Computed values

At the PET-OMAD-S (machine-learned potential) level, tetragonal SiGe (I$\bar{4}$m2, no. 119) ((001) biaxial strain, ε = -0.8%) shows a min. optical phonon freq. at Γ (imag. as negative) of 79.83 cm-1.
According to DFT-PBEsol, orthorhombic SnSrHfTiO$_{6}$ (Pmm2, no. 25) has a min. optical phonon freq. at Γ (imag. as negative) of -52.45 cm-1.
According to PBE+D3(BJ), tetragonal Cd$_{6}$S$_{5}$Se (P$\bar{4}$m2, no. 115) has a min. optical phonon freq. at Γ (imag. as negative) of 29.62 cm-1.
According to SCAN, lonsdaleite Ge (remark: doubtful: the k-mesh, or the interpolation on it, may be too coarse) has a min. optical phonon freq. at Γ (imag. as negative) of 56.62 cm-1.
At the MACE-MPA-0 (machine-learned potential) level, orthorhombic W$_{3}$CrO$_{12}$ (Pmmm, no. 47) shows a min. optical phonon freq. at Γ (imag. as negative) of -464.6 cm-1.
At the PET-OMat-S (machine-learned potential) level, a 2D slab of Cu$_{2}$WS$_{4}$ shows a min. optical phonon freq. at Γ (imag. as negative) of 89.71 cm-1.
At the PET-MAD-S 1.6 (machine-learned potential) level, trigonal WSiC$_{2}$ (P3m1, no. 156) shows a min. optical phonon freq. at Γ (imag. as negative) of 57.02 cm-1.
At the DFT-PBEsol level, Mg3Zn2CdS3Se3 (P31m) (+1.2% uniaxial strain along [0001]) shows a min. optical phonon freq. at Γ (imag. as negative) of 61.56 cm-1, a relative permittivity ε$_{r}$ (electronic contribution, averaged over directions) of 5.587 and an isotropically averaged refractive index n(λ → ∞) of 2.364.
According to r2SCAN+D3(BJ), WMoS2Se2 (P-6m2) (-0.5% biaxial strain in the (0001) plane) has a min. optical phonon freq. at Γ (imag. as negative) of 28.38 cm-1.
According to DFT (LDA), rhombohedral B$_{2}$NP (R3m, no. 160) ((0001) biaxial strain, ε = +1%) has a min. optical phonon freq. at Γ (imag. as negative) of 291.2 cm-1.
At the PBE+D3(BJ) level, CdI2-type NiO$_{2}$ ((0001) biaxial strain, ε = -1.5%) shows a min. optical phonon freq. at Γ (imag. as negative) of 490.1 cm-1.
At the MACE-MPA-0 (machine-learned potential) level, Sr3BAsO3 (P63/mmc) shows a min. optical phonon freq. at Γ (imag. as negative) of 63.06 cm-1.
According to PBE+D3(BJ), trigonal In$_{2}$Ga$_{3}$AlSb$_{6}$ (P3m1, no. 156) has a min. optical phonon freq. at Γ (imag. as negative) of 24.50 cm-1.
At the DFT-PBEsol level, MgZnTe2 (P3m1) (+1.6% biaxial strain in the (0001) plane, other dimensions held) shows a min. optical phonon freq. at Γ (imag. as negative) of 35.46 cm-1.
At the DFT-PBEsol level, GaAl5P6 (Pmm2) shows a min. optical phonon freq. at Γ (imag. as negative) of 80.11 cm-1, a relative permittivity ε$_{r}$ (electronic contribution, averaged over directions) of 8.688 and an isotropically averaged refractive index n(λ → ∞) of 2.948.
At the PET-MAD-S 1.6+D3(BJ) (machine-learned potential) level, a 2D slab of Sb$_{2}$SeTe$_{2}$ (+1% in-plane biaxial strain) shows a min. optical phonon freq. at Γ (imag. as negative) of 51.88 cm-1.
At the DFT-r2SCAN level, Al6PAs2Sb3 (P3m1) (+2.25% biaxial strain in the (0001) plane) shows a min. optical phonon freq. at Γ (imag. as negative) of 39.68 cm-1.
At the DFT-PBEsol level, cubic perovskite cesium cadmium fluoride (-1% uniaxial strain along [110]) shows a min. optical phonon freq. at Γ (imag. as negative) of 75.17 cm-1.
According to MACE-MPA-0 (machine-learned potential), BiVO3 (P4mm) has a min. optical phonon freq. at Γ (imag. as negative) of -99.40 cm-1.
According to PET-MAD-S 1.6 (machine-learned potential), rhombohedral GaAlAsSb (R3m, no. 160) ((10$\bar{1}$0) biaxial strain, ε = +1%) has a min. optical phonon freq. at Γ (imag. as negative) of 60.83 cm-1.
At the Tersoff (force field) level, monoclinic GeSi$_{9}$ (Cm, no. 8) shows a min. optical phonon freq. at Γ (imag. as negative) of 145.3 cm-1.
According to PET-MAD-S 1.6+D3(BJ) (machine-learned potential), ScInN2 (Pna21) has a min. optical phonon freq. at Γ (imag. as negative) of 99.13 cm-1.
According to MACE-MPA-0 (machine-learned potential), orthorhombic RuB$_{2}$ (uniaxial strain ε = +2% along [001]) has a min. optical phonon freq. at Γ (imag. as negative) of 147.8 cm-1.
According to PET-MAD-S 1.6 (machine-learned potential), antifluorite Li$_{2}$S (Fm$\bar{3}$m, no. 225) has a min. optical phonon freq. at Γ (imag. as negative) of 331.8 cm-1.